1. TeO2 glass, reaction Te-O + HF → Te-F + H-O of one molecule with one Te-O bond, in the cleavage product of an individual 2.22 Å Te–O bond chosen for a low-lying transition state, target Te bearing 4 O, departing O shared by 2 Te, bridging angle 132°: r2SCAN+rVV10 (remark: a learned potential made the glass; other bonds change too; the molecule splits at another bond first) separation between the Te under attack and the departing O 2.82 Å, Te–F distance (attacked atom to the molecule's F) 2.09 Å, r(F_mol···H_transferred) 5.28 Å, O(leaving)–H(transferred) distance 1.06 Å